DFT results

Ca2BeSi2O7 (P-42_1m, no. 113) by DFT-r2SCAN => static k value 8.3
trirutile-type magnesium ditantalate by DFT-r2SCAN => static k value 31.4; vs expt.: static permittivity = 30.3 (ceramic, at microwave frequency)
magnesium zirconium trioxide (MgZrO3) (R3c, no. 161) by DFT-HSE06 => static k value 18.2
lanthanum silver gallium oxide (La7Ag8GaO16) (Cm, no. 8) by B3LYP => static k value 13.1
BiGaTeO6 (P312) by DFT-r2SCAN => static k value 24.3
barium tin phosphide (Ba3SnP3) (P2_1/c, no. 14) by r²SCAN+rVV10 => static k value 25.4
monoclinic iron(III) arsenate (P2_1/c, no. 14) by r²SCAN+rVV10, with HSE06's ε∞ => static k value 10.0
ScAlCO (P63mc) by DFT-r2SCAN => static k value 19.2
calcium molybdenum oxide (CaMo2O4) (I-4m2, no. 119) by r²SCAN, with HSE06's ε∞ => static k value 15.0
nickel(II) stannate (NiSnO3) (R-3, no. 148) by DFT-HSE06 => static k value 10.2; vs expt.: NiSnO3 (phase not stated): static permittivity = 10 (ceramic, 293 K, at 1 MHz, high dielectric loss)
bismuth tungsten oxide (Bi2WO6) (Aea2, no. 41) by DFT-HSE06 => static k value 38.5; vs expt.: Bi2WO6 (russellite, Pca21): static permittivity = 60 (298 K)
wolframite InTaO4 (P2/c) by DFT-HSE06 => static k value 16.9
zirconium tin oxide (Zr3SnO8) (P-1, no. 2) by DFT-r2SCAN => static k value 20.4
strontium metavanadate (SrV2O6) (Pnma, no. 62) by DFT-HSE06 => static k value 14.8
orthorhombic LaScO3 (Pnma) by DFT-HSE06 => static k value 28.3; vs expt.: static permittivity = 30 (298 K)
10H-carborundum (P3m1, no. 156) by DFT-HSE06 => static k value 9.7; vs expt.: SiC (α, P63mc): static permittivity = 9.7 (298 K)